Computed values

The As–Sb complex (AsGe–SbGe) in rutile germanium dioxide (charge 0, atom: Sb with 6 O at 1.91 to 1.97 Å, part of the defect) was studied in HSE06 ΔSCF on r2SCAN geometries (remark: such values missed their lab check, which had only other elements), where its Sb 3d core-level binding energy shift relative to substitutional Sb on the Ge site in charge state +1 equals -0.74 eV.
The vacancy–H complex (V_Sb–H_i) in zinc-blende gallium antimonide (charge +2, atom: Sb with 4 Ga at 2.61 to 2.69 Å, 4.4 Å from the defect) was studied in r2SCAN ΔSCF (remark: such values missed their lab check, which had only other elements; one k-point can split like atoms by about 0.3 eV), where its binding-energy shift of the Sb 3d photoemission peak from its position in the defect-free material equals 0.47 eV, its initial-state term of ΔEB(Sb 3d) (defective minus perfect crystal) equals 0.49 eV and its core-hole screening component of the antimony 3d XPS chemical shift vs. the defect-free crystal equals -0.02 eV.